* trigonal ordered Mg0.5Cd1.5Sb4SiBr8 (space group P3m1), (10-13) facet: r²SCAN+rVV10 (remark: may be polar) surface energy σ 0.27 J/m2
* monoclinic K2NbF7 (space group P21/c), (102) facet: DFT (r2SCAN) surface energy σ 0.25 J/m2
* trigonal KSc2O2N (space group P-3m1), (01-13) facet: r²SCAN+rVV10 surface energy σ 1.08 J/m2
* tetragonal Cs2PdI2Cl4 (space group I4/mmm), (213) facet: DFT (r2SCAN) surface energy σ 0.14 J/m2